Calculated properties

Compound, Space group, Functional, Remark, Net magnetic moment [μB/atom]
Sc2Se3, C2/m, HSE06+D3, -, 0.00
SrHF, P4/nmm, optB86b-vdW, -, 0.00
BaZnSnS4, I-4, vdW-DF-cx, -, 0.00
LiCu2VS4, P-42m, GGA-PBEsol, -, 0.00
Mg3Ga2N4, P-3m1, r2SCAN meta-GGA, -, 0.00
Sn2SeBr2, R-3m, HSE06+D3, -, 0.00
K2LiCuF6, Fm-3m, r2SCAN meta-GGA, -, 0.00
LaAsTe, Pnma, r2SCAN+rVV10, -, 0.00
BaTl6Bi, Fm-3m, r2SCAN+rVV10, -, 0.00
MgZn3Ti2O8, Cc, r2SCAN meta-GGA, -, 0.00
Tl4Br3Cl, P4/mmm, r2SCAN+rVV10, -, 0.00
LiTaN2, I41/amd, optB86b-vdW, -, 0.00
RaB2S4, I4, r2SCAN+rVV10, -, 0.00
Rb3H2(OH), Cmc21, r2SCAN+rVV10, -, 0.00
Mg2Pd, I4/mmm, r2SCAN meta-GGA, -, 0.00
AgBiP2Se6, P312, HSE06 hybrid DFT, -, 0.00
CaYCuAs2, R3m, r2SCAN meta-GGA, -, 0.00
Li2TbIn, Fm-3m, GGA-PBEsol, 4f moments left out, 0.00
NaCuZn3Te4, P63mc, HSE06+D3, -, 0.00
B2 KCl, Pm-3m, r2SCAN+rVV10, -, 0.00
CaCuTeF, P4/nmm, r2SCAN meta-GGA, -, 0.00
KNaLiP, P-3m1, r2SCAN meta-GGA, -, 0.00
antifluorite Li2Te, -, HSE06 hybrid DFT, -, 0.00
TlGe3TeI5, Pm, optB86b-vdW, -, 0.00